First-principles data

Within PBEsol, AlZr3(111) surface [Pm-3m] (5.0 Å film) is found to have a mean nearest-neighbour (NN) spacing of 2.892 angstrom, a film thickness (nucleus to nucleus) of 2.451 angstrom and a shortest interatomic distance d_min of 2.890 angstrom.
Within PBE, alpha-GeTe(11-20) surface (12.7 Å film) is found to have a mean nearest-neighbour (NN) spacing of 2.807 angstrom, a film thickness (nucleus to nucleus) of 10.81 angstrom and a shortest interatomic distance d_min of 2.784 angstrom.
Within rev-vdW-DF2, a two-dimensional structure of CdCl2-type Cl2Co (1 layer) is found to have a mean nearest-neighbour (NN) spacing of 2.415 angstrom, a distance between the outermost atomic planes of 2.689 angstrom and a unit-cell edge length a of 3.475 angstrom.
PdSeTe(001) surface [C2/m] (11.5 Å film) was studied in PBE, where its mean nearest-neighbour (NN) spacing equals 2.580 angstrom, its film thickness (nucleus to nucleus) equals 8.683 angstrom and its shortest interatomic distance d_min equals 2.514 angstrom.
Within LDA, ordered Hg0.5Zn0.5F2(100) surface [Cmmm] (3.5 Å film) is found to have a mean nearest-neighbour (NN) spacing of 2.076 angstrom, a film thickness (nucleus to nucleus) of 2.384 angstrom and a shortest interatomic distance d_min of 2.022 angstrom.
Within PBEsol, the (110) surface of PdIn [Pm-3m] (9.2 Å film) is found to have a mean nearest-neighbour (NN) spacing of 2.747 angstrom, a film thickness (nucleus to nucleus) of 7.145 angstrom and a shortest interatomic distance d_min of 2.695 angstrom.
Within PBEsol, Al3AsIn2P4(11-20) surface [R3m] (8.0 Å film) is found to have a mean nearest-neighbour (NN) spacing of 2.388 angstrom, a film thickness (nucleus to nucleus) of 6.753 angstrom and a shortest interatomic distance d_min of 2.320 angstrom.
The (010) surface of NiAuSn8 [C222] (11.6 Å film) was studied in PBE, where its mean nearest-neighbour (NN) spacing equals 2.728 angstrom, its film thickness (nucleus to nucleus) equals 8.604 angstrom and its shortest interatomic distance d_min equals 2.657 angstrom.